1. WSi2 in I4/mmm, interstitial Rh: r2SCAN (remark: not checked against measurements; may not be converged with the cell's size) solution energy of Rh relative to bulk Rh 3.89 eV
2. amorphous SiO2 with a surface OH density of 4.1 nm⁻², band of the bend of OH bonded to Si (mixed with the motion of the slab's own bonds; the 3rd highest in wavenumber of 3 such; one mode per cell) at the reacting site before the step O-H* + Si(nPr)(OMe)3 → O-Si(OMe)3* + C3H8, cell covering 1.5 square nanometres: r2SCAN+rVV10 (remark: one small patch, and a learned potential made the glass; less sure, as it couples to atoms that were held) share of the assigned vibration in the band 69 %
3. one additional O atom incorporated in an amorphous W2N matrix, mean of the supercells, without zero-point correction: RPBE on rescaled r2SCAN geometries (remark: not checked against measurements; a site's energy may be too low, if the glass itself settled; a cell of the glass isn't fully settled; the settled glass's own saddles weren't calculated, which makes the barrier unsure; a most stable site has a host atom moved to another place, and a lower one may have been missed; the glass itself settled at a site, which makes this unsure; one hop may have a higher saddle; for H in metallic glasses such barriers are mostly above the measured ones; a learned potential made the glass) activation energy for diffusion 2.79 eV
4. Ru60Si15O25 in amorphous form, generated by melt quenching: r2SCAN on PBEsol geometries (remark: its elements have begun to separate, so it may depend on the cell's size; not fully relaxed; a learned potential made the glass) approximate fraction of the projected DOS at the Fermi energy on Ru atoms 97 %, approximate fraction of the projected DOS at the Fermi energy on Si atoms 0.0 %, approximate fraction of the projected DOS at the Fermi energy on O atoms 2 %
5. Ti5Si3 in P63/mcm, dissolved Sb, rich limits set by the pure elements or spontaneous vacancies, ignoring other compounds: PBEsol on r2SCAN geometries (remark: not checked against measurements) equilibrium Ea for interstitial diffusion from the ground-state site, Ti-rich 4.64 eV, equilibrium Ea for interstitial diffusion from the ground-state site, Si-rich 3.03 eV
6. 4H-silicon carbide in #186, gallium-for-silicon substitution next to a scandium-for-silicon substitution, 4H polytype, charge -1, spin 1/2, on the hexagonal site of Si and the quasi-cubic site of Si, about Cs symmetry, nucleus: C with 4 Si at 1.87 to 1.90 Å, 2.82 Å from the atom with the most spin, mean of 2 alike: DD-PBE0 on HSE06 geometries carbon-13 contact hyperfine coupling 11.6 MHz, ¹³C anisotropic hyperfine parameter b (A∥ = a + 2b) 6.28 MHz, site spin magnetisation (Voronoi-cell integration) 0.055 electrons
7. cubic rhodium aluminide in #221, lanthanum diffusing by the vacancy mechanism, replacing rhodium, with a rhodium-site vacancy as its partner: RPBE on r2SCAN geometries (remark: the same calculation in r2SCAN missed its lab check; may not be converged with the cell's size; an upper bound) activation energy for diffusion with a frozen-in vacancy concentration 2.53 eV
8. reaction Co(acac)3* → Co(CH3C(O)CHC(CH2)O)(acac)2* + H* on Si-terminated CoSi2(111) precovered with 2.0 N(CH3)2 per nm², 1.49 nm² cell, acac: acetylacetonate: rev-vdW-DF2 (remark: this method missed its lab check on clean surfaces' barriers) activation energy from the adsorbed reactant 1.38 eV, transition-state energy referenced to the vapor-phase reactant 0.41 eV
9. amorphous gallium zinc oxide with an atomic Ga:Zn ratio of 1:5, Zn atom (bonded to 4 O; 2.20 Å from the defect) at an O vacancy (charge +2; the missing O was bonded to 2 Ga and 1 Zn; nearest metals Ga at 1.9 Å, Zn at 2.2 Å, Zn at 3.3 Å, Zn at 3.5 Å and Zn at 3.5 Å): r2SCAN (remark: such values missed their lab check; a learned potential made the glass; includes a lasting rearrangement of the glass) ⁶⁷Zn quadrupolar coupling constant C_Q 15.3 MHz, asymmetry parameter of the nuclear quadrupole interaction 0.55
10. amorphous indium zinc oxide with an atomic In:Zn ratio of 2:1, O atom (bonded to 3 In and 1 Zn at 2.06 to 2.37 Å), defect-free, melt-quenched sample 6: HSE06 on r2SCAN geometries (remark: such values missed their lab check; a learned potential made the glass) NQCC C_Q for ¹⁷O 2.63 MHz
11. SiH2Cl2 adsorbed on Ge(111)-(1×1)-H with monolayer H termination of the top Ge atoms, molecular adsorbate, areal density 0.80 nm⁻²: ωB97M-V//r2SCAN+rVV10 (remark: not checked against measurements) adsorption energy, negative when adsorption is favourable -0.29 eV
12. Zn2SnO4 (P4122) doped with 3.1×10^21 cm^-3 Zr on Sn sites (25% substitution), neutral dopants on a regular lattice, r2SCAN cell of the dopant-free crystal, SOC off: LAK on r2SCAN geometries (remark: not checked against measurements) relative conduction band velocity at EF assuming one electron per dopant (doped over undoped, with the dopant-array band-folding correction) 1.02, spectral weight retained by the unfolded CB at the energy that one electron per dopant would fill it to 87 %, Zr contribution to the conduction band at the energy reached by filling it with one electron per dopant 2.7 %, CB weight on replaced host atom (undoped, at EF for n = N_dopant) 5.7 %
13. hexagonal germanium(IV) nitride in #176, β-Si3N4 prototype, stretched along [2-1-10] with all other strains free to relax: r2SCAN lateral strain in the [0001] direction at 15% elongation -1.1 %, lateral strain in the [0001] direction at 17.5% elongation -1.2 %, lateral strain in the [0001] direction at 18.8% elongation -1.2 %, lateral strain in the [0001] direction at 19.4% elongation -1.1 %
14. magnesia, boron-for-magnesium substitution next to a titanium-for-magnesium substitution, charge +2, spin 1/2, about C1 symmetry, nucleus: O with 1 Ti at 2.09 Å and 5 Mg at 2.11 to 2.12 Å, 2.09 Å from the atom with the most spin: r2SCAN on HSE06 geometries nuclear quadrupole coupling constant of ¹⁷O 0.85 MHz, site spin magnetisation (Voronoi-cell integration) 0.030 electrons
15. clean (10-10) facet of GaN, ordered monolayer of the carboxylic acid C12H24O2 (R-COOH → RCOO* + H*, R = undecyl, H* on a surface anion), Γ = 3.04 molecules nm⁻², 1/cell: r2SCAN+rVV10 on rev-vdW-DF2 geometries (remark: not checked against measurements) per-molecule reaction energy ΔEr (from the uncoated surface and gaseous reactant, ΔEr < 0 favorable) -4.48 eV
16. vitreous TiSi2O6, one HCl molecule, at one cell's bottleneck, in a ring of 1 Ti, 7 Si and 8 O atoms, centred 1.75 Å from the nearest atom of the undisturbed glass, closest contact H to O 1.73 Å: transition-state theory on r2SCAN+rVV10 (remark: not checked against measurements; a learned potential made the glass; for the intact gas, which may also react with the glass; uncertain by an order of magnitude or more; a real film may be far more permeable) common logarithm of that cell's permeation coefficient in mol/(m s Pa) for a dilute gas at 200 °C -29.4, common logarithm of that cell's permeation coefficient in mol/(m s Pa) for a dilute gas at 400 °C -25.3, common logarithm of that cell's permeation coefficient in mol/(m s Pa) for a dilute gas at 900 °C -21.0
17. diffusion of the interstitial O along the (211) twin boundary in C11b MoSi2: PBEsol (remark: not checked against measurements) migration energy barrier in the [1-20] direction 1.09 eV, migration energy barrier in the [21-5] direction 1.09 eV, excess migration barrier over bulk for the easiest direction 0.21 eV, migration barrier in the easiest direction minus the bulk's, plus the segregation energy -1.66 eV
18. surface reaction CH3CH(CH3)NCHCH3_ads → CH3CH(CH3)NCCH3_ads + H_ads on NiSi(010) terminated by both Ni and Si atoms (axis convention b < a < c): optB88-vdW//rev-vdW-DF2 (remark: not checked against measurements) reaction energy for separately adsorbed reactants and products -0.04 eV
19. AlN(10-10) with coadsorbed NH2 and H, one on each first-layer Al and N atom, respectively, Cl atom (bonded to Si; accepting an H bond from N; one of 2 alike) of intact adsorbed SiH2Cl2, areal coverage of 1.08 per square nanometer: r2SCAN ΔSCF on r2SCAN+rVV10 geometries (remark: not checked against measurements; partly dissociated, with a bond stretched by over 18%) Cl 2p3/2 BE shift (reference: Cl attached to Si in SiH2Cl2 vapor) -4.77 eV, Cl 2p3/2 BE shift, initial-state part (reference: Cl bonded to Si in gas-phase SiH2Cl2) -3.08 eV, electronic relaxation part of the chlorine 2p3/2 XPS shift, referenced to Cl attached to Si in SiH2Cl2 vapour -1.69 eV
20. hydroxylated bixbyite In2O3(111), with 3.4 bridging OH per nm², O atom (in HOZn; bonded to H and Zn; accepting an H bond from O) of the adsorbed product of the step O-ZnEt* + H2O → O-Zn(OH)* + C2H6 (earlier: ZnEt2 binds at O-H and loses Et as C2H6), coverage 0.56 per nm²: r2SCAN on r2SCAN+rVV10 geometries (remark: the product may have lower forms) ground-state QTAIM charge of O -1.26 e, atoms-in-molecules (AIM) charge on O with the core vacancy present and its charge counted -0.76 e, gain in QTAIM electron population of the adsorbate due to the core hole (exaggerates the charge transfer) 0.24
21. cubic nickel disilicide in #225, diffusion of interstitial tantalum: RPBE on r2SCAN geometries (remark: not checked against measurements; a lower path may be missing) Em (3D) 4.68 eV, solution energy at the highest saddle point, relative to bulk Ta 5.06 eV
22. bare α-Al2O3(1-102), ordered monolayer of the phosphonic acid C4H11O3P (R-PO(OH)2 → RPO3H* + H*, R = butyl, H* on a surface anion): BEEF-vdW on rev-vdW-DF2 geometries (remark: not checked against measurements; a small difference, which magnifies errors; at one density or more, protons moved, so the layer isn't quite the equation's product) incremental reaction energy per added molecule (2.74 → 4.11 nm⁻², negative if exothermic) -3.5 eV
23. a-In–Ga–Zn–O with cation ratio In:Ga:Zn = 1:4:1, Ga atom (bonded to 4 O; 3.37 Å from the defect) at an O vacancy (charge +2; the missing O was bonded to 2 Ga and 1 Zn; nearest metals Ga at 1.9 Å, Zn at 2.1 Å, Ga at 2.6 Å, Ga at 3.4 Å and Ga at 3.4 Å): r2SCAN (remark: not checked against measurements; a learned potential made the glass; includes a lasting rearrangement of the glass; without the cell's charged background, about 0.2 eV higher per unit of positive charge; with the core hole its sign may differ) initial-state contribution to the Ga 1s binding energy shift from the average over Ga atoms in the defect-free film 0.29 eV, Ga 1s BE shift (initial state only, same atom, defective minus pristine) 0.23 eV
24. reaction Rh(EtCp)(cod)* → Rh(cod)* + (EtCp)* on Rh(211) precovered with 7.9 NH per nm², 1.78 nm² cell, cod: 1,5-cyclooctadiene: RPBE//rev-vdW-DF2 (remark: the clean surface was searched harder than the layer; only an estimate, as no saddle converged; it binds differently on the clean surface) difference in gas-referenced transition-state energy between the covered and clean surfaces (covered − clean) 2.57 eV